Computed values

According to DFT-PBEsol, SrC2N2Se2 (C2/c) (remark: doubtful) has a hole eff. mass (directional harmonic avg.) of 1.651 m0.